DFT results

| crystal | symmetry | theory | result | experimental value |
|---|---|---|---|---|
| CdZn3Se4 | Amm2 | r2SCAN meta-GGA | refractive indices for light polarised (along a) 2.539; refractive indices for light polarised (along b) 2.546; refractive indices for light polarised (along c) 2.543 | - |
| chalcopyrite AgAlSe2 | - | r2SCAN meta-GGA | refractive indices for light polarised (across c) 2.493; refractive indices for light polarised (along c) 2.427 | refractive index 2.47 (chalcopyrite) |
| BiInS3 | Ama2 | r2SCAN meta-GGA | refractive indices for light polarised (along a) 3.047; refractive indices for light polarised (along b) 2.518; refractive indices for light polarised (along c) 2.906 | - |
| B2 Ca1 H10 N2 | C2 | r2SCAN meta-GGA | refractive indices for light polarised (at θ = 5° from z and φ = 180° from x) 1.653; refractive indices for light polarised (along b) 1.680; refractive indices for light polarised (at θ = 85° from z and φ = 0° from x) 1.696 | - |